First-principles data

The ligand transfer O* + Hacac → O-H* + acac*, which hands acac to a top Hf atom (originally bonded to 5 O) on bare amorphous HfO2 surface (1.19 nm^2 surface supercell) was studied in HSE06-D3(BJ)//r²SCAN+rVV10 (remark: not checked against measurements; one patch of a glass that a learned potential made), where its E_ads of the reactant prior to reaction (more negative = stronger binding) equals -1.93 eV and its reaction energy with the separated reactants as the zero of energy equals -3.19 eV. The reaction ZrCl3* + F* + HCl(g) → ZrCl4* + HF(g) at a top Zr atom (originally bonded to 6 F) on β-ZrF4 (100) surface (1.54 nm^2 surface supercell) was studied in HSE06-D3(BJ)//r²SCAN+rVV10 (remark: not checked against measurements; a state may be metastable), where its reaction energy of ligand uptake equals 0.68 eV. Within RPBE, Si dangling bond with two N and one O back bonds near the Si(001)/Si2N2O interface (3.4 Å into the amorphous Si2N2O from interface 2, total charge 0, reaction: Si• + NH3 → Si-NH2 + H) (remark: one path at one site in one model; the bonds that change differ from those named; the released atom ends up bonded, not free; not checked against measurements) is found to have a transition-state energy, E_TS, with the bare neutral dangling bond and NH3 in the gas phase as the energy zero of 2.62 eV. The etch step *TiBr2 + *Br → TiBr3(g) (the Ti is an adatom, and takes Br from the terrace) on Ti(0001) with 0.8 Br per nm² on its terrace (1.19 nm² cell) was studied in RPBE//r²SCAN+rVV10 (remark: not checked against measurements; its electronic state is in doubt; other bonds change too; r2SCAN+rVV10's magnetism here may be an artefact), where its reaction energy to the adsorbed products, before desorption equals 0.22 eV. Within HSE06, Ta_i in beta-silicon nitride (charge +3, spin 1, about S6 symmetry, nucleus: N with 3 Si at 1.78 to 1.80 Å and 1 Ta at 2.34 Å, 2.34 Å from the atom with the most spin, mean of 6 alike) is found to have a ¹⁴N principal hyperfine coupling constant (smallest in magnitude) of -0.43 MHz, a ¹⁴N principal hyperfine coupling constant (middle by magnitude) of -0.92 MHz, an A(¹⁴N) principal value (largest in magnitude) of -1.81 MHz and a core polarisation term of the ¹⁴N isotropic HFCC of 0.25 MHz. Within scalar-relativistic PBE0, an isolated pair of neutral Mn and Bi atoms (lowest electronic state found, head-on collision, by centre-of-mass energy) (remark: not checked against measurements) is found to have a distance of closest approach at 1000 eV of 0.662 Å and a distance of closest approach at 3000 eV of 0.4799 Å. Within r²SCAN with a full core hole, an O atom (neighbours Zn at 1.92 Å (which has 5 O), Ga at 2.06 Å (6 O), Zn at 2.08 Å (4 O), In at 2.12 Å (6 O)) in In-Ga-Zn oxide (amorphous, 1:1:2 metal atomic ratio) (defect-free, melt-quenched sample 2, broadened by 1 eV, energy scale aligned to the experimental peak of ZnO) (remark: not checked against measurements; a learned potential made the glass) is found to have an O K-edge σ_abs at peak 1 of 3 of 1.11 Mb, a σ_peak (O K-edge, 2nd of 3 peaks) of 0.93 Mb and a σ_peak (O K-edge XAS, peak 3 of 3) of 0.45 Mb. the F–Pt pair (neutral atoms, isolated) (lowest-energy electronic solution found, vs. two non-interacting atoms) was studied in scalar-relativistic PBE0 (remark: not checked against measurements), where its interaction energy at a separation of 0.25 Å equals 6740.7 eV, its interaction energy at a separation of 0.3 Å equals 4333.2 eV, its interaction energy at a separation of 0.35 Å equals 2892.8 eV, its interaction energy at a separation of 0.4 Å equals 2009.2 eV, its interaction energy at a separation of 0.45 Å equals 1437.3 eV and its interaction energy at a separation of 0.5 Å equals 1044.9 eV. Zr7P4 (C2/m, monoclinic) (crystal structure from r²SCAN, cell edges b, c, a in order of increasing length) was studied in LAK + Boltzmann transport with a constant relaxation time (remark: the same calculation in r2SCAN missed its lab check on Hall coefficients for a constant mean free path; the mean Hall coefficient's sign depends on the scattering that is assumed; so anisotropic that a polycrystal's value can lie far from the mean), where its direction-averaged initial slope dρ_H/dB of the ordinary Hall resistivity at 295 K (negative if electron-like) equals 4.42 ×10⁻¹⁰ m³/C. Within r2SCAN, near-interfacial V_O in model 2 of an amorphous SiO2/InGaZnO4 bilayer, both layers amorphous (a-InGaZnO4 side of interface 1, d = 6.6 Å) (remark: one site in one model; a metastable level in HSE06; the glass itself may hold the carrier; the same calculation in HSE06 missed its lab check) is found to have an E_t − E_v (+1/0), a-InGaZnO4 of 1.12 eV. Bi_Zn in inverse spinel zinc orthostannate (P4122, tetragonal) (4c Wyckoff site, 4 O neighbors, mean distance 1.99 Å) was studied in DD-RSH-CAM, where its emission bandwidth at 300 K for electron capture by a center of charge +2 equals 0.64 eV. gaseous AlMe(OH2) (name: aqua(methyl)aluminium) was studied in ωB97M-V without VV10//ωB97X-D3(BJ) (remark: not checked against measurements), where its isotropic static electronic polarizability equals 11.7 Å^3. Within ωB97M-V//ωB97X-D3(BJ), gaseous GaMe2(iBu) (name: isobutyldimethylgallium) (remark: not checked against measurements; the ion is at best metastable) is found to have an adiabatic electron affinity (AEA) of -0.14 eV and a vertical detachment energy of the anion of 0.64 eV. Bis(cyclopentadienyl)ruthenium adsorbed on a full inhibitor layer of ethanol (bound by EtOH → C2H5O* + ½ H2; 5.7 per nm²), less one molecule per cell, on Ru (0001), bare (simulation cell cross-section 1.57 nm²) was studied in rev-vdW-DF2//r²SCAN+rVV10 (remark: not checked against measurements), where its E_ads of the molecule (negative = bound) equals -0.54 eV. Within rev-vdW-DF2, CH3NC adsorbed on Mo(111) is found to have a shortest C-Mo distance (adsorbate C, surface Mo) of 2.15 Å, a shortest N-Mo distance (adsorbate N, surface Mo) of 2.27 Å, a max. C-N bond length (adsorbate) of 1.48 Å and a d_C–H of the adsorbed species of 1.10 Å. Within r2SCAN, zb-AlN:Zn,Hf with Zn on 25% and Hf on 25% of cation sites (fully relaxed, single Al24Zn12Hf12N48 SQS) (remark: not checked against measurements) is found to have an a of 4.567 Å. Within HSE06 (partly with r²SCAN force constants) + T-matrix and Boltzmann transport, Sn_As in ZB gallium arsenide (-1 charge state, 1 × 10²⁰ defects per cm³, excluding phonon scattering by free carriers) (remark: the same calculation in r2SCAN missed its lab check on dopants that give free carriers) is found to have a mean phonon-defect scattering rate at 0.5 THz (mass perturbation only) of 0.0042 ns⁻¹, a mean phonon-defect scattering rate at 1 THz (mass perturbation only) of 0.085 ns⁻¹, a mean phonon-defect scattering rate at 1.5 THz (mass perturbation only) of 0.73 ns⁻¹, a mean phonon-defect scattering rate at 2 THz (mass perturbation only) of 6.3 ns⁻¹, a mean phonon-defect scattering rate at 3 THz (mass perturbation only) of 5.0 ns⁻¹ and a mean phonon-defect scattering rate at 4 THz (mass perturbation only) of 2.2 ns⁻¹. HfO2 (polar orthorhombic, No. 29) doped with Al on 6.25% of cation sites and F on 3.12% of anion sites (fully relaxed, single Hf30Al2O62F2 SQS) was studied in PBEsol (remark: not checked against measurements), where its bulk modulus K (VRH) equals 201 GPa and its G_H equals 93 GPa. Within ωB97M-V/SMD//B3LYP-D4 with 12 explicit outer waters plus a DLPNO-CCSD(T) correction found without them, the reaction [Ti(OH)4(H2O)2] + C6H6O ⇌ [Ti(C6H5O)(OH)3(H2O)] + 2 H2O in aqueous solution (ligand, in any protonation state: phenolate) (remark: not checked against measurements, and ωB97M-V/SMD's mean absolute error on binding constants is 1.8 log units) is found to have a log10 equilibrium constant (25 °C) of 4.4. the gas-phase dissociative ionization e⁻ + MoO(OMe) → Mo(OMe)⁺ + O + 2 e⁻ was studied in PBE0-D3(BJ)//ωB97X-D3(BJ) (remark: not checked against measurements), where its thermochemical reaction threshold ΔE(0 K) equals 13.67 eV. Within HSE06 on r²SCAN geometries, an O atom (bonded to 1 In, 1 Ga and 2 Zn; 2.73 Å from the defect) at an O vacancy holding two H (charge +2; as one H on metal and a hydroxyl; the missing O was bonded to 2 In, 1 Ga and 1 Zn; nearest metals Ga at 2.0 Å, In at 2.2 Å, Zn at 2.5 Å, In at 2.5 Å and Zn at 3.2 Å) in amorphous InGaZnO4 (a-InGaZnO4) (remark: such values missed their lab check; a learned potential made the glass) is found to have an electric quadrupole coupling constant C_Q of the O-17 nucleus of 3.46 MHz. The etch step (*O)3HfF + H2O(g) → (*O)2HfF(OH)···*OH (H2O adding across the Hf-O back bond; Hf in place of the reacting Si atom) on α-cristobalite SiO2(101) slab terminated by 4.9 single Si–OH groups per nm² of surface (supercell cross-section 1.63 nm²) was studied in rev-vdW-DF2//r²SCAN+rVV10 (remark: not checked against measurements), where its E_ads = E(surface + reactant) − E(surface) − E(reactant) equals -1.02 eV, its product energy minus the sum of the isolated reactant energies equals -0.30 eV and its relative energy of the product at the best site found (separated reactants as zero) equals -0.71 eV. Within BEEF-vdW on rev-vdW-DF2 geometries, an ordered monolayer of the phosphonic acid C12H11O3P (R-PO(OH)2 → RPO3H* + H*, R = biphenyl-4-yl, H* on a surface anion) on TiO2(101) (anatase, clean surface) (areal density 2.58 nm⁻², 1-molecule supercell) (remark: not checked against measurements) is found to have an energy change per molecule on reaction of the gas with the uncoated surface (negative if energy is released) of -2.08 eV. Within HSE06 (relaxed in HSE06), substitutional F at the O site in a-InGaZnO with In:Ga:Zn = 4:1:1 (site: O, original coordination: 4 In (2.12, 2.15, 2.17, 2.20 Å)) (remark: a learned potential made the glass; not checked against measurements; one site in one model; includes a lasting rearrangement of the glass) is found to have a (+1/-1) transition level below the conduction band of -1.00 eV.